Computed values

Crystal	Space group	Case	Functional	Average volume per atom [Å^3/atom]
TaMn$_{6}$Al$_{3}$As$_{3}$	P-6m2, hexagonal	-	PET-OMat-S (machine-learned potential)	14.0
TiNbCrN$_{3}$	P-3m1, trigonal	P-3m1 chemical order, 33% hetero-pairs	PET-OMat-S (machine-learned potential)	9.8